Calculated properties

| crystal | space group | system | functional | effective mass of electrons [m_e] |
|---|---|---|---|---|
| monoclinic ordered Cd₀.₅Zn₀.₅S | Pm, no. 6 | -0.75% equibiaxial strain in (001) | PBEsol | 0.14 |
| CaLa2S4 | I-42d | +1% biaxial strain in the (001) plane | vdW-DF2 | 0.63 |